DFT results

Q: What does r2SCAN+U give for Cr2ScTlO8 (space group C2/m)?
A: The magnetization M is 0.00 μB/atom.

Task: estimate the r2SCAN result for CdLi2O2(10-11) (space group P-3m1).
Answer: surface energy per unit area 0.69 J m⁻²

Task: estimate the r2SCAN result for Zr8N5(01-15) (space group R-3m).
Answer: surface energy per unit area 2.15 J m⁻²

Q: What does HSE06 give for DyTlTe2 (space group R-3m) (remark: 4f levels left out)?
A: The calculated Eg is 1.11 eV.

Q: What does HSE06 give for Ca2BeN2 (space group I4/mmm)?
A: The calculated direct gap Eg^dir is 2.08 eV.

Task: estimate the r2SCAN's bands fitted to HSE06's (with spin-orbit coupling) result for perovskite ZrCaS3 (space group Pnma).
Answer: SOC-included HSE06 gap of the input bands 1.99 eV

Task: estimate the HSEsol result for Ag2BaO2 (space group I41/amd).
Answer: calculated Eg 3.10 eV

Q: What does r2SCAN give for Zr4MgN5 (space group I4/m)?
A: The relative spread of the superconducting gap Δk across the Fermi surface in r2SCAN is 68 %, the r2SCAN superconducting coherence length in the clean limit is 300 nm, the r2SCAN London penetration depth λL in the clean limit is 41 nm, the λep⟨(ħω)²⟩ with the r²SCAN functional is 907 meV² and the ω_log (r2SCAN) is 33.7 meV.